DFT results

| crystal | method | remark | thermochemical reaction threshold ΔE(0 K) [eV] |
|---|---|---|---|
| the gas-phase dissociative electron attachment e⁻ + PMe2(OiPr) → PMe(OiPr)⁻ + CH3 | r2SCAN-D4//ωB97X-D3(BJ) | not checked against measurements | 2.36 |